Computed values

We ran transition-state theory on optB88-vdW//r2SCAN+rVV10 (no better than guessing on published processes) on the initial uptake of MoOCl4 after the inhibitor butylphosphonic acid (100 Pa; a layer with a one-molecule gap in each cell wherever it stays) on bare TiN(100) vs. a-SiO2, σ(OH) = 4.1 nm⁻² (p_precursor = 10 Pa) (remark: r2SCAN+rVV10 missed its lab check on sticking probabilities; first steps on ideal surfaces, not a film's selectivity; one patch of a glass that a learned potential made; the limits are for a further step that takes 1 s or no time; the slab has a lower form; this approach missed its lab check on selectivity; uptake on SiO2 is rough; uptake on TiN(100) may be too low) and found that its lower bound on log₁₀(r_TiN(100)/r_SiO2) at 250 °C is -0.8, its lower bound on log₁₀(r_TiN(100)/r_SiO2) at 400 °C is 0.5, its lower bound on log₁₀(r_TiN(100)/r_SiO2) at 550 °C is -0.9, its log10 of the TiN(100)/SiO2 uptake rate ratio, upper limit, at 250 °C is 5.5, its log10 of the TiN(100)/SiO2 uptake rate ratio, upper limit, at 400 °C is 5.1 and its log10 of the TiN(100)/SiO2 uptake rate ratio, upper limit, at 550 °C is 4.2.